Within r2SCAN meta-GGA, a recoiling O atom in SiO2 (α-quartz structure, bonded to 2 Si, 180-atom cell at 0 K, kicked about 3° off [000-1], 45° from pointing at a bonded neighbour, on a line that passes 1.2 Å from the Si atom 1.1 Å ahead, one trajectory after a recoil of 20.6 eV) (remark: not checked against measurements) is found to have a trajectory's peak potential energy above that of the defect-free crystal of 16.55 eV.

Within r²SCAN molecular dynamics, a recoiling Si atom in Si (Fd-3m) (bonded to 4 Si, 144-atom cell at 0 K, kicked along [0.84 -0.49 -1], 15° from pointing at a bonded neighbour, on a line that passes 0.6 Å from the Si atom 2.3 Å ahead, one trajectory after a recoil of 14.3 eV) is found to have a PE at 36.8 fs, referenced to the perfect lattice of 7.27 eV, a PE at 56.94 fs, referenced to the perfect lattice of 10.71 eV and a PE at 84.88 fs, referenced to the perfect lattice of 11.94 eV.